First-principles data

We ran HSE06 (partly with r2SCAN force constants) + T-matrix and Boltzmann transport on Pd_Si in 4H-SiC in P6₃mc (4H structure, defect on Si_h with net charge -1 and 3 unpaired electrons, carrier scattering not included, 1e20 defects per cm³, mean over crystal directions) (remark: the same calculation in r2SCAN missed its lab check on dopants that give free carriers; the defect's scattering is probably a little low; leaves out scattering by the defect's spin or reorientation; from a small supercell, whose images affect the defect strongly) and found that its lattice thermal conductivity at 200 K is 253 W/(m K), its lattice thermal conductivity at 400 K is 131 W/(m K) and its lattice thermal conductivity at 600 K is 93.0 W/(m K).